{"compound": "Cd3ZnTe4", "space_group": "Amm2", "system": "+1.5% uniaxial strain along [100]", "method": "PET-OMat-S+D3(BJ) (machine-learned potential)", "mean atomic volume [A^3/atom]": 33.1}
{"compound": "W3Te4", "space_group": "P63/m", "method": "PET-OMat-S (machine-learned potential)", "mean atomic volume [A^3/atom]": 25.0}
{"compound": "Al4NiCuRh6", "space_group": "I4/mmm", "system": "-1.5% biaxial strain in the (100) plane", "method": "hybrid DFT (HSE06)", "mean atomic volume [A^3/atom]": 12.7}
{"compound": "Sc4La", "space_group": "I4/mmm", "method": "DFT (LDA)", "mean atomic volume [A^3/atom]": 25.0}